Computed values

[HSE06] NaBeAs (space group P4/nmm): lowest optical phonon frequency at Γ (imaginary shown as negative) = 108.5 1/cm
[r²SCAN+D3(BJ)-ATM] NaLa₂TaS₆ (space group No. 14): mean electronic dielectric constant ε_∞ = 7.435, n_∞ (orientational average) = 2.727
[PBEsol] KLa₂NbO₆ (space group No. 12), (001) plane strained biaxially by +2%: E_strain = 7.334 meV/atom, average in-plane stress (tensile positive) = 3.667 GPa
[r2SCAN] SrCu₄Ag (space group No. 160): ρ = 7.306 g/cc, mean nearest-neighbor separation = 2.616 Å, cell length a = 4.984 Å, unit-cell parameter c = 14.25 Å, average distance from Ag to its 6 nearest neighbors = 2.778 Å, average distance from Cu to its 6 nearest neighbors = 2.581 Å
[LDA (VWN)] Hf₂InN (space group No. 160) (remark: doubtful: it includes the strain energy of another functional's geometry): ΔE relative to P63/mmc = 17.55 meV/atom
[r2SCAN] Sr₂PdZnN (space group No. 123): basal-plane resistivity due to electron-phonon scattering at 300 K = 44.17 uOhm cm, phonon-limited resistivity along the c axis at 300 K = 30.24 uOhm cm, electron-phonon coupling constant λ = 0.593, electronic mean free path at T = 300 K = 6.209 nm
[r2SCAN] GeSbO2I (space group I4mm): mean atomic volume = 19.4 Å^3/atom
[r2SCAN] ordered BeGeP₁.₅As₀.₅ (space group No. 5): calculated E_gap = 1.03 eV
[LDA] ordered Mg₀.₅Hg₀.₅SnAsP (space group No. 5) (remark: doubtful: the gap is so narrow that the bands may be inverted): conduction-band effective mass = 0.03 m_0
[LDA] Ba2TiSnS6 (space group Fm-3m): mean atomic volume = 22.7 Å^3/atom
[r2SCAN] MgInBr3 (space group Pm-3m): calculated E_gap = 3.66 eV
[TASK] Zr₃N₄ (space group No. 166), (0001) plane strained biaxially by -0.8%: calculated E_gap = 1.70 eV [experiment: unstrained Zr3N4 (phase not stated): band gap 2.2 eV (approximate value)]